DFT results

RPBE//rev-vdW-DF2 gives MoO₂Cl₂* → MoOCl₂* + O* on the Mo/Si-terminated (110) surface of tetragonal MoSi₂ (remark: it probably has a faster way to split) a forward activation barrier from the adsorbed reactant of 0.40 eV and an apparent activation energy relative to the gas-phase reactant of -1.53 eV.